A neutral vanadium monovacancy in orthorhombic VRuFePt (space group Pmmm) (32-atom cell, from the pure elements) was studied in r2SCAN (remark: doubtful), where its defect formation enthalpy ΔHf equals 2.85 eV.